DFT results

According to DFT (r2SCAN), a (101̄0) slab of Zr₃W₂GaC₄ in P6₃/mmc has a work function of 3.6 eV.
According to DFT (r2SCAN), RbMg13 in Fm-3c has a net magnetic moment of 0.0 μB/atom.
At the DFT (r2SCAN) level, ZrNbAl6 in P4/mmm shows a bulk modulus of 122 GPa.
According to r2SCAN+rVV10, t-ZrO₂ (101) on tetragonal Th₂N₂Te (101) has a work of separation of 1.00 J/m², a shortest distance across of 2.03 Å and an interface dipole of 1.47 eV.
According to r2SCAN+rVV10, Pbcn MgNb2O6(100) on I-42d CuBS2(103) has a work of separation of 0.975 J/m², a shortest distance across of 1.89 Å and an interface dipole of -1.89 eV.
According to r2SCAN+rVV10, cubic NaCl (100) on monoclinic Te₂O₅ (100) has a work of separation of 0.267 J/m², a shortest distance across of 2.23 Å and an interface dipole of -0.836 eV.
According to r2SCAN+rVV10, trigonal Si₃N₄ (101̄0) on tetragonal Si₃Ge (112) [diamond structure (110)] has a work of separation of 2.61 J/m², a shortest distance across of 1.72 Å and an interface dipole of -0.435 eV.
At the r2SCAN+rVV10 level, hexagonal close-packed Lu (0001) on B1 MgO (100) shows a shortest distance across of 2.28 Å and an interface dipole of 2.34 eV.
At the r2SCAN+rVV10 level, B1 CdO (100) on cubic Y₂Ti₂O₇ (100) shows a work of separation of 0.860 J/m², a shortest distance across of 1.92 Å and an interface dipole of -1.02 eV.
According to DFT (r2SCAN), a (111) slab of Sc₆Al₂O in Fm3̄m has a work function of 3.7 eV.
At the r2SCAN+rVV10 with HSE06 band edges level, B1 KF (100) grown on tetragonal SrWO₄ (001) shows a valence offset (film less substrate) of -1.02 eV and a conduction offset (film less substrate) of 1.43 eV.
According to DFT (r2SCAN), a NbTa/HfSiO₄ stack (remark: a learned potential made the glass) has a work function of the parted electrode of 3.71 eV and a unrelaxed work of separation of 2.15 J/m².